| Crystal | Space group | System | Functional | Remark | net spin moment [μB/atom] |
|---|---|---|---|---|---|
| Ba3V2O7 | I4/mmm | - | SOGGA11 | - | 0.03 |
| CsVCl3 | P63/mmc | - | r2SCAN+rVV10 | doubtful: the run may have ended in a false, metastable or unconverged electronic or spin state | 0.45 |
| Zr2CrIr2CuGa2 | P-4m2 | - | v2-sregTM | - | 0.25 |
| HfZrMoTiO8 | P222 | +0.8% axial strain in the [010] direction | vdW-DF-cx | - | 0.17 |